r²SCAN+U predicts that Na4Cu(P3O9)2·4H2O (space group P-1) has an electric field gradient V_zz at Cu of -22.0 ×10²¹ V/m², a η_Q(Cu) of 0.46, an absolute value of the nuclear quadrupole coupling constant of copper of 117 MHz and a highest pure quadrupole resonance frequency of copper of 60.7 MHz.
r²SCAN+U predicts that CuGa2O(SeO3)3 (space group Pmna) has an electric field gradient V_zz at Cu of 21.0 ×10²¹ V/m², a η_Q(Cu) of 0.26, an absolute value of the nuclear quadrupole coupling constant of copper of 112 MHz and a highest pure quadrupole resonance frequency of copper of 56.6 MHz.
r²SCAN+U gives CsSn2VF8 (space group P-1) an electric field gradient V_zz at Cs of 14.3 ×10²¹ V/m², a η_Q(Cs) of 0.83, an absolute value of the nuclear quadrupole coupling constant of cesium of 1.19 MHz, a highest pure quadrupole resonance frequency of cesium of 0.236 MHz, an electric field gradient V_zz at Sn of -24.1 ×10²¹ V/m² and a η_Q(Sn) of 0.38.
r2SCAN predicts that Y3Ru4Ga4 (space group I-43m) has an electric field gradient V_zz at Y of -13.4 ×10²¹ V/m², a η_Q(Y) of 0.00, an electric field gradient V_zz at Ru of -4.37 ×10²¹ V/m², a η_Q(Ru) of 0.00, an absolute value of the nuclear quadrupole coupling constant of ruthenium of 48.6 MHz and a highest pure quadrupole resonance frequency of ruthenium of 14.6 MHz.
r²SCAN+rVV10 predicts that SrTeS3 (space group Pna21) has an electric field gradient V_zz at Sr of -2.73 ×10²¹ V/m², a η_Q(Sr) of 0.95, an absolute value of the nuclear quadrupole coupling constant of strontium of 20.1 MHz, a highest pure quadrupole resonance frequency of strontium of 3.10 MHz, an electric field gradient V_zz at Te of -30.3 ×10²¹ V/m² and a η_Q(Te) of 0.08.
r2SCAN gives EuAsO2Cl (space group P21/m) an electric field gradient V_zz at Eu of 9.25 ×10²¹ V/m², a η_Q(Eu) of 0.66, an absolute value of the nuclear quadrupole coupling constant of europium of 202 MHz, a highest pure quadrupole resonance frequency of europium of 56.5 MHz, an electric field gradient V_zz at As of -29.0 ×10²¹ V/m² and a η_Q(As) of 0.85.
r²SCAN+U+rVV10 gives NiSbO2Cl (space group P21/m) an electric field gradient V_zz at Ni of 5.43 ×10²¹ V/m², a η_Q(Ni) of 0.07, an absolute value of the nuclear quadrupole coupling constant of nickel of 21.3 MHz, a highest pure quadrupole resonance frequency of nickel of 10.6 MHz, an electric field gradient V_zz at Sb of -31.5 ×10²¹ V/m² and a η_Q(Sb) of 0.31.
r2SCAN predicts that Sr2Ru5B4 (space group Fmmm) has an electric field gradient V_zz at Sr of -8.58 ×10²¹ V/m², a η_Q(Sr) of 0.83, an absolute value of the nuclear quadrupole coupling constant of strontium of 63.3 MHz, a highest pure quadrupole resonance frequency of strontium of 9.94 MHz, an electric field gradient V_zz at B of 0.88 ×10²¹ V/m² and a η_Q(B) of 0.33.